Calculated properties

W2TiMoSi4 (Pmm2, no. 25), neutral vacant titanium site (Va(Ti)) (next to 6 Si, 2 Ti and 4 W), 32-atom cell, μ_i = μ_i(pure element) by r2SCAN -> E_f 2.2 eV
Ca2Cr2O5 (Cm, no. 8), cobalt incorporated on the chromium sublattice (Co(Cr)) (4-fold site), 1/8 substitution by HISS (remark: not the ground state) -> calculated widest gap in the density of states around E_F 3.414 eV, calculated E_LUMO − E_HOMO 3.414 eV, net spin magnetic moment per cell 23 μB, maximum spin magnetic moment on a single atom 2.575 μB
CaIrGa4 (Pmma) by PBEsol -> minimum optical phonon frequency ω_min at the Γ point (imaginary modes negative) 53.92 cm^-1
Ca12SnSi3O4 (Pm, no. 6) by r2SCAN -> atomic volume 21 Å³/atom
W3Mo2S5Se5 (Cm, no. 8) by r2SCAN-L (remark: doubtful: it includes the strain energy of another functional's geometry) -> ΔE_f -0.8 eV/atom
FeOBr (P2/c, no. 13), neutral bromine interstitial (Br(i)), 24 atoms per supercell by r2SCANh (remark: doubtful: the cell, or its vacuum, may be too small for this result) -> calculated widest gap in the density of states around E_F 0.690 eV, calculated E_LUMO − E_HOMO 0.535 eV, net spin magnetic moment per cell 1 μB
YCuO3 (Pnma, no. 62), hafnium incorporated on the yttrium sublattice (Hf(Y)), 1/8 substitution by r2SCAN (remark: doubtful) -> substitution energy -1.0 eV
RhCo2Al3 (110) surface (P4/mmm, no. 123), 8.2 Å slab by PBEsol -> mean nearest-neighbour distance 2.434 angstrom, slab thickness between the outermost nuclei 6.303 angstrom, minimum nearest-neighbour distance 2.373 angstrom